Simulation summary

We ran DFT-HSE06 on tetragonal RbK2CuSe2 (space group I4/mmm, tetragonal) and found that its calculated band gap E$_{g}$ is 2.60 eV.
We ran DFT-PBEsol on MgPbSnS$_{3}$ (space group P3m1) (remark: doubtful: the gap is so narrow that the bands may be crossed or inverted) and found that its calculated band gap E$_{g}$ is 0.04 eV.
We ran DFT-PBEsol on Al$_{2}$WMo (space group Fm$\bar{3}$m) and found that its calculated band gap E$_{g}$ is 0.00 eV.
We ran DFT (LDA) on CsRb2At3 (space group P-3m1) and found that its calculated band gap E$_{g}$ is 2.97 eV.
When CaTiNi2 (space group P4/mmm) is calculated with DFT-HSE06, the calculated band gap E$_{g}$ is 0.00 eV.
We ran DFT (LDA) on CsRb$_{2}$MgBr$_{5}$ (space group Immm) and found that its calculated band gap E$_{g}$ is 3.47 eV.
We ran DD-RSH-CAM on rhombohedral Zn2HgBeS4 (space group R3m) (+1.5% uniaxial strain along [1-100]) and found that its calculated band gap E$_{g}$ is 2.45 eV.
In the lab, unstrained Ag2CdGeS4 (orthorhombic) shows a band gap of 2.32 eV. We ran B3LYP on Ag$_{2}$CdGeS$_{4}$ (space group I$\bar{4}$2m) (-2% uniaxial strain along [100]) and found that its calculated band gap E$_{g}$ is 1.93 eV.